Simulation summary

## WReS4, sheet, -2% uniaxial strain in its plane, at right angles to a shortest lattice vector
PBE+rVV10L results
theoretical band gap: 0.00 eV

## Ga-I, +2.4% isotropic strain within the (100) plane
SevenNet-l3i5 (machine-learned potential) results
lowest q = 0 optical phonon frequency ν_opt (minus sign if imaginary): 50.26 cm-1